## monoclinic SiO₂ (space group #5), N(O) center (site 4 of 5), site fraction 1/16
DFT (PBE) results
cell spin magnetic moment: 1 μ_B

## orthorhombic NiFeF₄ (space group #65), Hᵢ⁰ center, 24-atom supercell
AM05 results
cell spin magnetic moment: 8.999 μ_B
highest spin magnetic moment among all atomic sites: 3.576 μ_B

## Na2BrF (space group P4/mmm), S substituting for Br, 1 in 8
TPSS results
cell spin magnetic moment: 1 μ_B
highest spin magnetic moment among all atomic sites: 0.590 μ_B

## monoclinic AlMoB (space group #15), Mn(Mo) center, site fraction 1/10
WC results
remark: doubtful
cell spin magnetic moment: 1.552 μ_B

## orthorhombic BN (space group #42), V(B)⁰ center, 24-atom supercell
DFT (PBE) results
cell spin magnetic moment: 3 μ_B
highest spin magnetic moment among all atomic sites: 0.789 μ_B

## HfTi3O8 (space group P2/m), Cl substituting for O (site 3 of 4), 12.5% Cl
revPBE results
cell spin magnetic moment: 0.999 μ_B
highest spin magnetic moment among all atomic sites: 0.337 μ_B

## tetragonal Al₂FeO₄ (space group #141), Au(Fe) center, site fraction 1/4
DFT (PBEsol) results
cell spin magnetic moment: 4.016 μ_B
highest spin magnetic moment among all atomic sites: 3.680 μ_B

## CaF2 (space group Fm-3m), S substituting for F, 1 in 16
PBE0 results
cell spin magnetic moment: 1 μ_B
highest spin magnetic moment among all atomic sites: 0.513 μ_B

## SnSi3C4 (space group P-43m), neutral Sn interstitial, 32-atom cell
DFT (PBEsol) results
remark: doubtful
cell spin magnetic moment: 0.003 μ_B

## half-Heusler SnPtTi, Sc(Ti) center, site fraction 1/8
DFT (PBE) results
remark: doubtful
cell spin magnetic moment: 0.388 μ_B
highest spin magnetic moment among all atomic sites: 0.059 μ_B

## monoclinic AlGaAs₂ (space group #8), V(Ga)⁰ center (site 2 of 3), 36-atom supercell
PBEsol+D3(BJ) results
cell spin magnetic moment: 0.998 μ_B
highest spin magnetic moment among all atomic sites: 0.279 μ_B

## monoclinic HfSi₂N₄ (space group #6), V(N)⁰ center (site 8 of 8), 28-atom supercell
rSCAN results
remark: doubtful: the moment doesn't fit the electron count, so bands are partly filled on this k-mesh
cell spin magnetic moment: 0.500 μ_B
highest spin magnetic moment among all atomic sites: 0.074 μ_B

## rhombohedral PdCaF₆ (space group #148), Sc(Ca) center, site fraction 1/4
DFT (PBEsol) results
cell spin magnetic moment: 1 μ_B
highest spin magnetic moment among all atomic sites: 0.210 μ_B

## orthorhombic GeSiO₄ (space group #65), Fe(Si) center, site fraction 1/4
DFT (PBE) results
cell spin magnetic moment: 2 μ_B
highest spin magnetic moment among all atomic sites: 1.618 μ_B

## trigonal TiSiC₂ (space group #156), In(Ti) center (site 3 of 3), site fraction 1/9
r2SCAN meta-GGA results
cell spin magnetic moment: 0.991 μ_B
highest spin magnetic moment among all atomic sites: 0.063 μ_B

## tetragonal Zr₃HfO₈ (space group #111), V(Zr)⁰ center (site 1 of 2), 24-atom supercell
DFT-LDA results
cell spin magnetic moment: 4 μ_B
highest spin magnetic moment among all atomic sites: 0.664 μ_B

## MgGeO3 (space group P1), neutral Mg vacancy (6-fold site), 30-atom cell
DFT (PBE) results
cell spin magnetic moment: 2 μ_B
highest spin magnetic moment among all atomic sites: 0.504 μ_B

## monoclinic SiGe (space group #8), V(Ge)⁰ center (next to 1 Ge and 3 Si), 36-atom supercell
DFT (PBE) results
remark: doubtful
cell spin magnetic moment: 0.250 μ_B
highest spin magnetic moment among all atomic sites: 0.046 μ_B

## tetragonal InSc₂YN₄ (space group #119), V(Sc)⁰ center (site 1 of 2), 32-atom supercell
DFT (PBEsol) results
remark: doubtful: the moment doesn't fit the electron count, so bands are partly filled on this k-mesh
cell spin magnetic moment: 1.407 μ_B
highest spin magnetic moment among all atomic sites: 0.131 μ_B

## orthorhombic ZrNa₃F₈ (space group #63), V(F)⁰ center (next to 1 Na and 1 Zr), 24-atom supercell
DFT (PBE) results
cell spin magnetic moment: 1 μ_B
highest spin magnetic moment among all atomic sites: 0.392 μ_B

## cubic Li₃As (space group #225), V(As)⁰ center, 64-atom supercell
PW91 results
remark: doubtful
cell spin magnetic moment: 0.204 μ_B
highest spin magnetic moment among all atomic sites: 0.011 μ_B

## hexagonal La₂O₃, Sr(La) center, site fraction 1/12
DFT (PBEsol) results
cell spin magnetic moment: 1 μ_B
highest spin magnetic moment among all atomic sites: 0.071 μ_B

## rhombohedral Sn₃HfS₈ (space group #166), Sb(S) center (next to 3 Sn), site fraction 1/32
optB88-vdW results
cell spin magnetic moment: 1 μ_B
highest spin magnetic moment among all atomic sites: 0.303 μ_B

## ilmenite-type SnMnO₃ (space group #148), Mnᵢ⁰ center, 40-atom supercell
r2SCAN meta-GGA results
cell spin magnetic moment: 4.926 μ_B
highest spin magnetic moment among all atomic sites: 4.505 μ_B

## monoclinic TiBaO₃ (space group #6), V(Ba)⁰ center, 30-atom supercell
DFT (PBE) results
remark: doubtful: the moment doesn't fit the electron count, so bands are partly filled on this k-mesh
cell spin magnetic moment: 1.44 μ_B
highest spin magnetic moment among all atomic sites: 0.167 μ_B

## orthorhombic Ga₂CaS₄ (space group #66), Ga(Ca)⁰ center, 28-atom supercell
DFT (PBEsol) results
cell spin magnetic moment: 0.906 μ_B
highest spin magnetic moment among all atomic sites: 0.212 μ_B

## alpha-Si₃N₄ (space group #159), Se(N) center (site 1 of 4), site fraction 1/16
AM05 results
cell spin magnetic moment: 1 μ_B
highest spin magnetic moment among all atomic sites: 0.339 μ_B

## Li2CoCl4 (space group Cmmm), Fe substituting for Co, 1 in 4
r2SCAN meta-GGA results
cell spin magnetic moment: 13 μ_B
highest spin magnetic moment among all atomic sites: 3.687 μ_B

## rhombohedral NiPd (space group #166), Al(Ni) center, x_Al = 25%
DFT (PBE) results
cell spin magnetic moment: 1.692 μ_B
highest spin magnetic moment among all atomic sites: 0.484 μ_B

## InAlSeTe (space group P3m1), Sb substituting for Se (next to 3 Al), 12.5% Sb
HSE06 hybrid DFT results
remark: doubtful
cell spin magnetic moment: 0.500 μ_B
highest spin magnetic moment among all atomic sites: 0.094 μ_B

## zincblende AlP (space group #216), V(Al)⁰ center, 32-atom supercell
DFT (PBE) results
remark: doubtful: the moment doesn't fit the electron count, so bands are partly filled on this k-mesh
cell spin magnetic moment: 1.889 μ_B
highest spin magnetic moment among all atomic sites: 0.170 μ_B

## trigonal K₂Sb₂ZrS₆ (space group #147), S(Sb)⁰ center, 33-atom supercell
r2SCAN meta-GGA results
cell spin magnetic moment: 1 μ_B
highest spin magnetic moment among all atomic sites: 0.183 μ_B